DFT results

Mo36N19 (space group C2/m), neutral nitrogen vacancy (VN) by r2SCAN -> vacancy-induced Δμ_tot 0.00 μ_B
BeCa2N2 (space group I4/mmm), neutral nitrogen vacancy (VN) by r2SCAN (remark: unsure) -> vacancy-induced Δμ_tot 0.00 μ_B
MgNiO2 (space group P4/mmm), neutral oxygen vacancy (VO) by r²SCAN+U -> vacancy-induced Δμ_tot 0.00 μ_B
Br4LiTl (space group P21/c), neutral thallium vacancy (VTl) by r²SCAN+rVV10 -> vacancy-induced Δμ_tot 1 μ_B